Al-doped anatase TiO2 with 2 Al substituting for Ti and 1 oxygen vacancy per 16 formula units, lowest arrangement found, stress-free, space group P2/m
functional: DD-PBE0 on r²SCAN+rVV10 geometries
remark: not checked against measurements; its symmetry isn't settled
theoretical energy band gap: 3.90 eV

bixbyite In2O3 in Ia-3, Nb on In's site, C2-symmetric In site, charge +2, no free-carrier scattering, 1e20 defects/cm³
functional: HSE06 (partly with r²SCAN force constants) + T-matrix and Boltzmann transport
remark: the same calculation in r2SCAN missed its lab check on dopants that give free carriers; the defect's scattering is probably a little low
loss of lattice thermal conductivity (LTC) at room temperature: 8.3 %
excess thermal resistivity at room temperature: 7.1 m K/kW

non-crystalline Ta2O5, reaction Ta-O + NH3 → Ta-NH2 + H-O of one molecule with one Ta-O bond, at one 2.07 Å bond picked as typical, with the attacked Ta bonded to 6 O, and the leaving O to 3 Ta at angles of 106° and 106° to the bond
functional: r²SCAN+rVV10
remark: a learned potential made the glass; other bonds change too; the attacked bond doesn't fully break
ZPE-corrected minus uncorrected reaction energy (both measured from the free gas and the empty glass): 0.12 eV

adsorbed SiBr4 on the silicon-terminated (210) surface of TiSi (indexed with b < c < a)
functional: optB88-vdW//rev-vdW-DF2
remark: the same calculation in rev-vdW-DF2 missed its lab check
adsorption energy E_ads (negative = bound): -0.88 eV
formation energy relative to HBr(g), SiH4(g) and H2(g): -3.97 eV